Computed values

| Compound | Symmetry | Case | Theory | Remark | Result |
|---|---|---|---|---|---|
| TaVN2 | Imm2 | - | PBE | doubtful | density of states N(E) averaged over approximately EF ± 0.2 eV 0.088 states/eV per atom |
| Cr | - | (001) film, about 10 Å thick, with Ni for the outermost Cr | LDA | - | density of states N(E) averaged over approximately EF ± 0.2 eV 1.336 states/eV per atom; max. atomic spin moment ms 0.000 Bohr magnetons |